Computed values

SrCaZnAs₂ (1 0 0) surface [Cmc2₁], film 8.5 angstroms in thickness by r2SCAN meta-GGA → electron affinity 2.87 eV
PbSe2 [I4/mcm], Be substituting for Pb, 1 in 8 by r2SCAN meta-GGA (remark: doubtful) → substitutional energy 0.82 eV
NpPd₂Si₂ (1 0 0) surface [I4/mmm], film 4.0 angstroms in thickness by PBEsol+SOC (remark: not the ground state) → electronic density of states near the Fermi level (within about 0.2 eV) 1.489 states/eV per atom
Sr₃CaSn₂O₈ [Amm2] by WC (remark: doubtful: it includes the strain energy of another functional's geometry) → ΔE_mix vs. I4/mmm Sr₂SnO₄ and I4/mmm Ca₂SnO₄ 6.474 meV/atom
MgMnF₄ (1 1 0) surface [C2/c], film 9.2 angstroms in thickness by HISS → net magnetization 0.83 μB per atom
BaMg₂FeH₈ (101̄0) surface [P3̄m1], film 11.7 angstroms in thickness by r2SCAN meta-GGA → ionization energy 4.00 eV
Ca2MgRh3 [P63/mmc] by r2SCAN meta-GGA → volume 18.5 Å³ per atom
AgZn₄ (1 1 0) surface [C2/m], film 10.5 angstroms in thickness by HSE06 hybrid DFT (remark: doubtful: it includes the strain energy of another functional's geometry) → surface energy γ 0.75 J m⁻²
RbLiTe [P4/nmm] by HSE06 hybrid DFT → calculated largest energy gap near the Fermi level 3.082 eV, calculated HOMO-LUMO energy gap ΔEHL 3.082 eV
ZrTiSi₂O₈ [I4̄] by HSEsol (remark: doubtful: it includes the strain energy of another functional's geometry) → ΔE_mix vs. I41/a ZrSiO₄ and I41/a TiSiO₄ 20.11 meV/atom
BeCdSe₂ [I4̄2d], Ga substituting for Be (Ga_Be), 1 in every 8 substituted by DFT-LDA (remark: doubtful: it includes the strain energy of another functional's geometry) → substitutional energy 1.72 eV
Ge5Si [P21], (001) surface, 11.8 Å film, hydrogen-capped by DFT (PBEsol) → electron affinity 3.90 eV